Computed values

## low-density a-InGaZnO4 model with ρ = 5.53 g·cm⁻³, O atom (bonded to 1 In, 1 Ga and 1 Zn; 2.55 Å from the defect) at an O vacancy holding two H (charge 0; as two H on metals; the missing O was bonded to 2 In and 2 Zn; nearest metals In at 2.0 Å, Zn at 2.2 Å, In at 2.3 Å, Zn at 2.5 Å and Zn at 3.5 Å)
LAK on r2SCAN geometries results
remark: such values missed their lab check; a learned potential made the glass
¹⁷O C_Q: 4.80 MHz